- the Σ29 (730)[001] symmetric tilt grain boundary in bcc W: r2SCAN meta-GGA radius of the largest sphere that contains no nucleus 2.19 Å
- gaseous WC4F6O4, the monomer of W2(O2CCF3)4, from the crystal with space group P-1, 1 formula unit per primitive cell, hypothetical packing copied from the Mo analogue: rev-vdW-DF2 electric dipole moment 0.09 D
- In-Ga-Zn oxide (amorphous, 10:1:1 metal atomic ratio), In atom (bonded to 6 O; 3.17 Å from the defect) at interstitial H (charge -1; as H on metal; nearest metals In at 1.8 Å, In at 1.8 Å, In at 3.2 Å, In at 3.3 Å and In at 3.5 Å): r2SCAN meta-GGA (remark: such values missed their lab check, which had only other elements; a learned potential made the glass; usually not the lowest form at this charge; includes a lasting rearrangement of the glass; the sign means little, as η is near 1) C_Q(¹¹⁵In) -113 MHz, electric field gradient asymmetry parameter 0.98
- gaseous InI2, name: indium diiodide: CCSD(T)//ωB97X-D3(BJ) (remark: not checked against measurements) IE_v 7.98 eV, adiabatic ionization potential 7.37 eV, AEA 3.32 eV